We ran r2SCAN on ordered Y₃CTe₀.₅Se₁.₅ in C2/m, no. 12 and found that its mean atoms-in-molecules (AIM) basin volume for Y is 15.5 Å3, its mean atoms-in-molecules (AIM) basin volume for C is 22.8 Å3, its mean atoms-in-molecules (AIM) basin volume for Te is 35.4 Å3 and its mean atoms-in-molecules (AIM) basin volume for Se is 32.0 Å3.
We ran r2SCAN on AuNbS₃ in Cmcm, no. 63 and found that its volume is 18.7 Å^3/atom.
We ran r2SCAN on Y₄CuAl₁₂ in Im3̄m, no. 229 and found that its perceptual lightness L* is 82, its CIELAB a* is 2, its b* value is -3 and its C*ab is 4.
When Ti₂FeCoIr₂Ga₂ in P4̄m2, no. 115 is calculated with r2SCAN, the titanium 3d occupation number per atom is 2.9, the barycentre of the filled part of the Ti 3d band referenced to the Fermi energy is -2.89 eV, the iron 3d occupation number per atom is 7.0, the barycentre of the filled part of the Fe 3d band referenced to the Fermi energy is -1.74 eV, the cobalt 3d occupation number per atom is 7.8 and the barycentre of the filled part of the Co 3d band referenced to the Fermi energy is -2.31 eV.
When C₁₅H₁₅NO₃ in P2₁, no. 4 is calculated with r2SCAN+rVV10 shifted to the HSE06 gap, the refractive index extrapolated to infinite wavelength is 1.67, the optical permittivity ε_opt is 2.80, the RI at 589 nm is 1.70, the long-wavelength Δn is 0.113, the refractive-index anisotropy at 589 nm is 0.127 and the Abbe number (νd) is 38.
When Y₂ZrCo in Pnma, no. 62 is calculated with r2SCAN, the mean atoms-in-molecules (AIM) charge on Y is 1.22 e, the mean atoms-in-molecules (AIM) charge on Zr is 0.04 e and the mean atoms-in-molecules (AIM) charge on Co is -2.47 e.
We ran r2SCAN+U on Ca₃CoO₆ in C2, no. 5 and found that its magnetization is 0.28 T.
We ran r2SCAN on Ti₂Ni₅Rh in Pbam, no. 55 and found that its Ni–Ni nearest-neighbor distance is 2.51 Å, its distance between the nearest titanium and nickel atoms is 2.51 Å and its distance between the nearest titanium and rhodium atoms is 2.55 Å.
When Y₆Pt₂Zn in Immm, no. 71 is calculated with r2SCAN, the unscreened free-electron (Drude) plasma energy is 1.72 eV, the minimum Drude plasma frequency over polarization directions is 1.64 eV, the position of the lowest plasmon resonance is 12.29 eV, the quasi-static Q_LSPR (−ε1/ε2) at 633 nm is 0.19, the fraction of incident sunlight absorbed by an opaque specimen is 43 % and the VLT (10 nm film) is 29 %.
We ran r2SCAN on WNi9Si2 in P4/mmm and found that its distance between the nearest nickel and silicon atoms is 2.42 Å, its Ni–Ni nearest-neighbor distance is 2.46 Å and its distance between the nearest tungsten and nickel atoms is 2.49 Å.
We ran r2SCAN+rVV10 on potassium tetrabromozincate in P2₁/m, no. 11 and found that its CBM effective mass is 0.40 m₀.
We ran r2SCAN+rVV10 on KCa₂PuBr₈ in P2/m, no. 10 and found that its distance between the nearest calcium and bromine atoms is 2.84 Å, its distance between the nearest plutonium and bromine atoms is 2.86 Å and its distance between the nearest potassium and bromine atoms is 3.10 Å.
We ran r2SCAN+rVV10 on barium tetrafluorostannate in P4/nmm, no. 129 and found that its hole effective mass in the ab plane is 1.7 m₀.
We ran HSE06 on KSr(NH₂)₃ in P2₁/c, no. 14 and found that its calculated bandgap energy is 3.55 eV.
When Nb3Ru2Ir in Cmmm is calculated with r2SCAN, the mean imaginary part of the interband dielectric function from 800 to 2500 nm is 19.
We ran r2SCAN on Sc₃Zr₂Co₂ in C2/m, no. 12 (remark: metallic, and in good metals electrons carry most of the heat) and found that its Pugh's ductility index (B/G) is 2.11, its vl is 5.01 km s⁻¹, its transverse acoustic velocity is 2.70 km s⁻¹, its Debye velocity is 3.01 km s⁻¹, its Debye temp. is 333 K and its amorphous limit of the lattice thermal conductivity is 0.80 W/m-K.
We ran r2SCAN on ZrCoPdIn in F-43m and found that its indium 5s occupation number per atom is 1.1, its barycentre of the filled part of the In 5s band referenced to the Fermi energy is -6.61 eV, its indium 5p occupation number per atom is 2.6 and its barycentre of the filled part of the In 5p band referenced to the Fermi energy is -3.08 eV.
We ran r2SCAN+rVV10 shifted to the HSE06 gap on Cu₆TaVTe₈ in P4̄m2, no. 115 and found that its calculated absorption onset relative to the band gap is 0.48 eV, its photon energy hν at the 10 per micron onset of direct absorption is 2.03 eV, its α_direct at λ = 589 nm is 16 per μm and its ideal solar cell efficiency η (thickness L = 0.5 μm, direct absorption) is 18.7 %.
We ran r2SCAN+rVV10 on KAgZrTeSe2 in P21/m and found that its real part of the dielectric function at 633 nm is 12 and its Im(ε) at 633 nm is 3.3.
When K₂Na₂OsO₆ in C2/m, no. 12 is calculated with r2SCAN, the electron DOS effective mass is 2.3 m₀, the Nc at 300 K is 8.7e+19 cm^-3, the energy difference between the first and second conduction bands is 0.30 eV, the hole mass is 13 m₀, the hole DOS effective mass is 11 m₀ and the effective density of states in the valence band at 300 K is 8.9e+20 cm^-3.
When Zr₂Pd₉Cu in P4/mmm, no. 123 is calculated with r2SCAN, the electronic density of states at the Fermi level N(EF) is 0.48 per eV per atom.
When EuAuCd in Pnma, no. 62 is calculated with r2SCAN, the elastic constant C44 is 31.3 GPa, the elastic constant C55 is 18.3 GPa and the elastic constant C66 is 25.9 GPa.
When CsNp₂Se₆ in C2/m, no. 12 is calculated with r2SCAN+rVV10, the ΔHf is -1.40 eV atom⁻¹.
We ran r2SCAN on K₂Zn₃AcF₁₂ in R3̄m, no. 166 and found that its distance between the nearest zinc and fluorine atoms is 1.93 Å, its distance between the nearest actinium and fluorine atoms is 2.57 Å and its distance between the nearest potassium and fluorine atoms is 2.57 Å.
When ZnAl2S4 in Pm is calculated with r2SCAN, the m*h,b is 0.45 m₀, the hole mass 2° off the a-axis is 7.2 m₀ and the hole effective mass mh* at 2° from the (001) normal is 18 m₀.
When Hf₂Ti₄TaNb₂ in P1̄, no. 2 is calculated with r2SCAN, the real part of the dielectric function at 633 nm is 1.6 and the Im(ε) at 633 nm is 31.
We ran r2SCAN on plutonium sesquicarbide in I4̄3d, no. 220 and found that its bulk modulus B0 is 115 GPa.
We ran r2SCAN+U on Mg₁₄ZnMnO₁₆ in P4/mmm, no. 123 and found that its zinc 3d occupation number per atom is 9.9, its zinc 3d band centre (filled states only, valence band top at zero) is -5.99 eV, its manganese 3d occupation number per atom is 5.2, its manganese 3d band centre (filled states only, valence band top at zero) is -2.56 eV, its oxygen 2p occupation number per atom is 5.5 and its oxygen 2p band centre (filled states only, valence band top at zero) is -3.93 eV.
When Rb₂CdCrCl₆ in I4/mmm, no. 139 is calculated with r2SCAN+U+rVV10, the effective density of states in the valence band at 300 K is 1.9e+19 cm^-3, the energy offset ΔE to the next same-spin valence band is 1.41 eV and the energy separation between the spin-up and spin-down valence-band maxima is 2.48 eV.
We ran r2SCAN on LaCu₂O₄ in C2/c, no. 15 and found that its distance between the nearest copper and oxygen atoms is 1.85 Å and its distance between the nearest lanthanum and oxygen atoms is 2.50 Å.
When Au5Sn2Sb2 in C2/m is calculated with r2SCAN+rVV10, the electronic density of states at the Fermi level N(EF) is 0.35 per eV per atom.
We ran r2SCAN on Sc2Sn3Bi in I41/amd and found that its volume is 24.7 Å^3/atom.